mTASK gives GeSn3S7Se (P3m1) a mean electron effective mass of 0.59 electron masses. HSE06 hybrid DFT predicts that Sr$_2$SnS$_3$ (C2/c, No. 15) has a mean electron effective mass of 0.38 electron masses. r2SCAN meta-GGA predicts that YAlO3 (P63cm) has a mean electron effective mass of 0.42 electron masses. r2SCAN meta-GGA gives CsScS2 (R-3m) a mean electron effective mass of 0.54 electron masses. r2SCAN meta-GGA predicts that InGa$_2$Al$_2$As$_5$ (Cm, No. 8) has a mean electron effective mass of 0.08 electron masses. DFT-LDA predicts that Na$_2$LiAg$_2$AuC$_6$ (C2, No. 5) has a mean electron effective mass of 0.31 electron masses. HSE06+D3(BJ) predicts that LaLu$_2$F$_3$At$_6$ (Cm, No. 8) (remark: doubtful) has a mean electron effective mass of 0.42 electron masses. v2-sregTM predicts that BeMg$_3$Te$_3$S (Cm, No. 8) has a mean electron effective mass of 0.44 electron masses. TASK predicts that RbMgSb (P4/nmm, No. 129) has a mean electron effective mass of 0.32 electron masses. DFT-LDA predicts that Cu2GaScS4 (I-42m) has a mean electron effective mass of 0.78 electron masses. DFT-LDA gives In$_5$AlP$_6$ (P3m1, No. 156) a mean electron effective mass of 0.08 electron masses. In experiments on SrO (Fm-3m) at ambient pressure, the electron mass is 0.77 m_e (polaron, Hall mobility). r2SCAN meta-GGA gives rock-salt SrO (Fm-3m) (at 8 GPa) a mean electron effective mass of 0.49 electron masses.